When NdTe (Fm-3m) is measured, the formation enthalpy is -72 kcal/mol (298 K).
Q: What does r²SCAN+rVV10 give for rock salt NdTe?
A: The E_f is -1.68 eV atom⁻¹.